Computed values

compound; symmetry; system; functional; remark; result
orthorhombic MnVO₄; Pmc2₁; -; r2SCAN-L; -; "density of states within about 0.4 eV of the Fermi level 0.344 states/eV per atom; spin polarisation near the Fermi level 51.20 %; largest spin moment on one atom 2.849 μB"
tetragonal ZrFe₄Al₈; I4/mmm; at 5 GPa; HSE06 hybrid DFT; -; "density of states within about 0.4 eV of the Fermi level 0.328 states/eV per atom; spin polarisation near the Fermi level -21.47 %; largest spin moment on one atom 2.510 μB"
triclinic C₂₂H₄F₈O₂; P1̄; at 4 GPa; PET-MAD-S 1.6+D3(BJ) (machine-learned potential); without LO-TO splitting; top optical phonon 3275 cm-1
rhombohedral CdZn₃O₄; R3̄m; -2% equibiaxial strain in (0001); r2SCAN meta-GGA; -; "median energy of the optical transitions 7.860 eV; energy relative to the unstrained cell 8.580 meV/atom; mean in-plane stress, positive in tension -6.436 GPa"